DFT results

We ran r2SCAN meta-GGA on Y2Rh5P2 (P4/mmm, No. 123) and found that its imaginary part of the interband dielectric function at 3 eV is 12 and its imaginary part of the interband dielectric function at 5 eV is 6.8.

When LaYPSe (R3m, No. 160) is calculated with r2SCAN+rVV10, the imaginary part of the interband dielectric function at 3 eV is 5.7 and the imaginary part of the interband dielectric function at 5 eV is 8.8.